DFT results

At the DFT (PBEsol) level, oxygen interstitial in the asymmetric 61.9° (1 -5 5)/(-7 -1 1) coincidence boundary (Σ17) of bcc molybdenum (site ranked 19 of 60 from the most stable by a learned potential, 0.71 solute atoms per nm²) (remark: not checked against measurements) shows a segregation energy from its most stable site in bulk Mo (negative if bound) of -1.74 eV.